Computed values

Task: estimate the r²SCAN+rVV10//rev-vdW-DF2 result for γ-vanadium dihydride (remark: not checked against measurements).
Answer: harmonic ΔG of formation from V(s) + H<sub>2</sub>(g) at 200 °C and 1 bar H<sub>2</sub> 0.011 eV/atom, harmonic ΔG of formation from V(s) + H<sub>2</sub>(g) at 300 °C and 1 bar H<sub>2</sub> 0.062 eV/atom and harmonic ΔG of formation from V(s) + H<sub>2</sub>(g) at 400 °C and 1 bar H<sub>2</sub> 0.112 eV/atom

Q: What does r2SCAN give for a Si vacancy defect (Vac<sub>Si</sub>) in diplatinum silicide (I4/mmm, no. 139) (remark: not checked against measurements; a lower path may exist)?
A: The activation volume of migration in the basal plane is 8.4 Å3, the Vineyard prefactor of the jump rate, basal-plane hop is 9.2 THz and the magnitude of the imaginary frequency at the saddle point for basal-plane migration is 4.9 THz.

Task: estimate the r²SCAN+rVV10 result for a freestanding (110)-oriented ZrO<sub>2</sub> thin film 8 cation layers thick, cut from the ferroelectric orthorhombic Pca2_1 phase (polar axis c, with 3 NH3 taken up on each face per 37 Å² cell) (remark: not checked against measurements).
Answer: ⟨d<sub>bond</sub>⟩ in cation layer 1 from the surface (both faces averaged) 2.135 angstrom, ⟨d<sub>bond</sub>⟩ in cation layer 2 from the surface (both faces averaged) 2.149 angstrom, ⟨d<sub>bond</sub>⟩ in cation layer 3 from the surface (both faces averaged) 2.144 angstrom and ⟨d<sub>bond</sub>⟩ in cation layer 4 from the surface (both faces averaged) 2.147 angstrom

Q: What does r2SCAN give for oxygen interstitial in low-density a-InGaZnO<sub>4</sub> with a density of 4.75 g cm⁻³ (at a site where it rests at charge 0 as a peroxide ion, with O bonded to Ga at 1.94 Å, Zn at 2.21 Å, and O bonded to Ga at 2.05 Å, In at 2.21 Å, Fermi level at the conduction band minimum, against ½O2) (remark: a learned potential made the glass; not checked against measurements, and a related check on crystals missed; one site in one model; includes a lasting rearrangement of the glass)?
A: The formation energy of the defect in the -2 charge state is -1.54 eV.

Q: What does RPBE//r²SCAN+rVV10 give for the removal of one surface atom as AlF3(g) on hydroxylated α-Al2O3(0001), with 15.3 bridging OH per nm², after replacing 15.3 OH per nm² by F (1.37 nm² cell) (remark: not checked against measurements; an upper bound)?
A: The E<sub>removal</sub> (easiest site found, any ligands from the surface) is 2.34 eV.

Q: What does rev-vdW-DF2 give for the band of the Si-O stretch of OH bonded to Si (mixed with the bend of OH bonded to Si; the higher in wavenumber of 2 such; one mode per cell) at the reacting site before the step O-H* + O-SiH3* → (O)2SiH2* + H2 (earlier: SiH3(NiPr2) binds at O-H and loses NiPr2 as HNiPr2) on amorphous SiO<sub>2</sub> with a surface OH density of 4.1 nm⁻² (1.5 nm² cell) (remark: not checked against measurements; one small patch, and a learned potential made the glass)?
A: The I<sub>IR</sub> per cell (E ⊥ surface) is 160 km/mol.

Q: What does ωB97X-D3(BJ) give for gaseous SCl3⁻ (singlet, anion of: sulfur trichloride)?
A: The distance from the S centre to the nearest ligand Cl atom is 2.031 angstrom, the center-to-ligand d<sub>max</sub>(S–Cl) is 2.321 angstrom, the smallest Cl–S–Cl bond angle is 93 deg and the widest Cl–S–Cl angle is 175 deg.

Q: What does PBE0-D3(BJ)/SMD//B3LYP-D4 give for the aqueous oxidation of the Si-Si bond of SiF3-Si(SiH3)3 (a cluster model of silicon) by peracetic acid (3 further explicit waters, etchant at 1 mol/L, multistep oxidation) (remark: this method missed its lab check)?
A: The largest free energy barrier at 25 °C measured from the reactants or any preceding minimum is 37.7 kJ/mol and the log10 of the Eyring rate constant per bond (s⁻¹) at 25 °C and 1 M etchant is 6.2.

Task: estimate the rev-vdW-DF2 with HSE06 band edges result for an O dopant on a N site (O<sub>N</sub>) in hexagonal indium nitride (with the pure elements as reservoirs) (remark: an unsure finite-size correction; not checked against measurements).
Answer: formation energy (E<sub>F</sub> = E<sub>g</sub>/2) -3.82 eV and favoured charge state with the Fermi energy at the middle of the band gap 1 e

Task: estimate the PBE0-D3(BJ)//ωB97X-D3(BJ) result for the product complex of the gas-phase reaction Si(OCH3)3(CH2CH2CH3) + SiF(OH)(OSiH3)2 → Si(OCH3)2(CH2CH2CH3)(OSiF(OSiH3)2) + CH3OH (singlet; second reactant: a molecular model of a silanol beside a fluoride; surface modeled: silica) (remark: not checked against measurements).
Answer: H(298 K) − ΣH(free reactants, 298 K) -74.5 kJ/mol

Q: What does RPBE on r²SCAN geometries give for vacancy-assisted Ni migration in tantalum carbide (Fm-3m, no. 225) (on Ta's site, paired with a vacancy of Ta, rich limits set by the pure elements or spontaneous vacancies, ignoring other compounds) (remark: the same calculation in r2SCAN missed its lab check; a lower path may be missing; diffusion in real samples may be far faster)?
A: The Ta-rich activation energy for diffusion via equilibrium vacancies is 6.26 eV and the C-rich activation energy for diffusion via equilibrium vacancies is 5.85 eV.

Task: estimate the RPBE//PBE0-D3(BJ) result for the gas-phase reaction CH3C(O)NCH2 → CH2CO + CH2NH (remark: not checked against measurements).
Answer: molar reaction enthalpy at 298 K 89.5 kJ/mol

Task: estimate the PBEsol ΔSCF on r²SCAN+rVV10 geometries result for a Si atom (bonded to 3 Cl and Si, and to O of the surface) of intact adsorbed Si2Cl6 on clean (100)-oriented MgO surface (coverage 0.71 per nm²) (remark: its lab check passed, but had no case like this; a bond of the surface opens).
Answer: Si 2p3/2 core ionization energy (relative to the vacuum level of the surface with no adsorbate, calibrated using one experimental peak) 106.99 eV

Q: What does r2SCAN give for the Ga-H pair (Ga<sub>Hf</sub>–H<sub>i</sub>) in ordered Hf<sub>0.5</sub>Zr<sub>0.5</sub>O<sub>2</sub> (Pc, no. 7) (polar orthorhombic phase, Hf and Zr in alternate (001) planes, charge -2) (remark: such values missed their lab check)?
A: The defect-induced change in the 1s binding energy of one oxygen atom 1.6 Å from the center of the defect (initial-state model, relative to the perfect crystal) is -0.25 eV, the defect-induced change in the 1s binding energy of one oxygen atom 1.7 Å from the center of the defect (initial-state model, relative to the perfect crystal) is -0.32 eV, the defect-induced change in the 1s binding energy of one oxygen atom 2.2 Å from the center of the defect (initial-state model, relative to the perfect crystal) is -0.26 eV, the defect-induced change in the 1s binding energy of one oxygen atom 2.6 Å from the center of the defect (initial-state model, relative to the perfect crystal) is -0.01 eV, the defect-induced change in the 1s binding energy of one oxygen atom 2.7 Å from the center of the defect (initial-state model, relative to the perfect crystal) is -0.29 eV and the defect-induced change in the 1s binding energy of one oxygen atom 3.0 Å from the center of the defect (initial-state model, relative to the perfect crystal) is -0.14 eV.

Q: What does LDA on r²SCAN+rVV10 geometries give for a shorted BaTiO<sub>3</sub> FeCAP (P4mm phase, (001) orientation) with SrO-terminated SrRuO<sub>3</sub>(001) on both sides (17 cation planes thick, ending in TiO2, cubic perovskite SrRuO3 strained to fit the film, abrupt single-domain model, with Al in place of all the outermost cations at its top interface, polarized toward the top interface) (remark: the same calculation in HSE06 missed its lab check; sensitive to spin)?
A: The conduction-band offset from the electrode Fermi level (P away from the interface) is 0.94 eV, the conduction-band offset from the electrode Fermi level (P toward the interface) is 0.91 eV, the hole Schottky barrier height with polarization pointing away from the interface is 0.84 eV and the p-type SBH (polarization into the interface) is 0.87 eV.

Task: estimate the r²SCAN + Landauer transport result for substitutional W (Ni site) at the (110) twin boundary of NiSi in the MnP structure (2.94 solute atoms per nm²) (remark: this method missed its lab check on pure metals' clean boundaries; may not be converged).
Answer: ΔRA relative to the clean boundary 0.71 fΩ m², resistance–area product (RA) 1.88 fΩ m², mean electron reflection probability 53.2 % and specific Landauer conductance (per unit area) 0.2831 ×10¹⁵ S/m²

Task: estimate the PBEsol ΔSCF on r²SCAN+rVV10 geometries result for a C atom (in C2H3O2, which has no bond to the surface; bonded to 2 O and C) of reacted acetic acid (split into C2H3O2 (with no bond to the surface) and H (on N)) on AlN(0001), with NH2 on three in four of the top Al atoms and NH3 on the rest (coverage 1.00 per nm²) (remark: its lab check passed, but had no case like this; the slab has an unscreened polarization field; the slab's own field lowers the top's lines by roughly 0.55 eV against the substrate's; other products may be lower).
Answer: C 1s core ionization energy (relative to the vacuum level of the surface with no adsorbate, calibrated using one experimental peak) 291.57 eV

Task: estimate the r²SCAN+rVV10 result for polar orthorhombic (Pca21) Hf<sub>0.5</sub>Zr<sub>0.5</sub>O<sub>2</sub> with Mg on 3.12% of the cation sites and compensating vacancies on 1.56% of the O sites ((001) film at -1% biaxial strain, one quasi-random Zr16Hf15MgO63 cell).
Answer: cell volume per cation 33.05 Å3, ⟨δ<sub>polar</sub>⟩ of the anions from fluorite sites 0.280 angstrom and in-plane film stress, averaged over the two in-plane directions (tensile > 0) -4.7 GPa

Task: estimate the BEEF-vdW on rev-vdW-DF2 geometries result for an ordered monolayer of the phosphonic acid C18H39O3P (R-PO(OH)2 → RPO3H* + H*, R = octadecyl, H* on a surface anion) on bare monoclinic HfO2(-111) (remark: not checked against measurements; a small difference, which magnifies errors; at one density or more, a proton has passed between the heads, so the equation gives their average form; at one density or more, protons moved, so the layer isn't quite the equation's product).
Answer: incremental reaction energy per added molecule (2.29 → 4.58 nm⁻², negative if exothermic) -1.6 eV

Q: What does PBEsol give for a vanadium dopant on a Ti site adjacent to a Ti vacancy defect in C54-titanium disilicide (in the lowest form on its migration path) (remark: a rival form or path lies close; not checked against measurements)?
A: The V<sub>rel</sub> is -8.1 Å3.

Q: What does r2SCAN give for an In atom (bonded to 4 O; 3.77 Å from the defect) at interstitial H (charge +1; as a hydroxyl; nearest metals In at 2.5 Å, In at 2.7 Å, In at 2.7 Å, Zn at 2.8 Å and Zn at 3.0 Å) in a-InGaZnO (In:Ga:Zn = 5:1:6) (remark: such values missed their lab check, which had only other elements; a learned potential made the glass)?
A: The ¹¹⁵In quadrupolar coupling constant C_Q is 307 MHz and the η<sub>Q</sub> is 0.77.

Q: What does r²SCAN+rVV10 give for wurtzite AlN co-doped with Ca (25% of cation sites) and Si (25% of cation sites) (stress-free, one quasi-random Al24Ca12Si12N48 cell, single domain)?
A: The clamped-ion elastic stiffness constant c33 is 405 GPa.

Task: estimate the HSE06 on r²SCAN geometries result for a Ga atom (neighbours O at 1.83, 1.83 and 1.86 Å; nearest metal In at 2.78 Å; 1.79 Å from the defect) with the most spin in its sphere at an O vacancy (charge +1; the missing O was bonded to 1 In, 1 Ga and 2 Zn; nearest metals Ga at 1.8 Å, In at 2.0 Å, Zn at 2.6 Å, Zn at 2.8 Å and Zn at 2.9 Å) in amorphous In-Ga-Zn oxide (In:Ga:Zn = 3:1:2) (remark: not checked against measurements; a learned potential made the glass; the structure isn't a minimum in HSE06; this method's Ga and In couplings were 30 to 70% too small in two measured radicals; the isotropic part lacks core polarization; this form is never the stable one in HSE06).
Answer: ⁶⁹Ga isotropic hyperfine coupling constant 1343 MHz, principal hyperfine parameter A<sub>ii</sub>(⁶⁹Ga), smallest by absolute value 1275 MHz, principal value of A(⁶⁹Ga) with the second-largest magnitude 1277 MHz and gallium-69 principal hyperfine parameter A of largest magnitude 1476 MHz

Task: estimate the r²SCAN+rVV10 result for the reaction Al-O + H2O → Al-OH + H-O of one molecule with one Al-O bond in amorphous HfAl2O5 (at one 1.73 Å bond picked for a low transition state and for a low product, with the attacked Al bonded to 4 O, and the leaving O to 3 Al at angles of 116° and 125° to the bond) (remark: a learned potential made the glass; other bonds change too; the molecule falls apart with next to no barrier; the attacked bond doesn't fully break).
Answer: reaction-energy zero-point correction ΔZPE (free gas and pristine glass as reference) 0.13 eV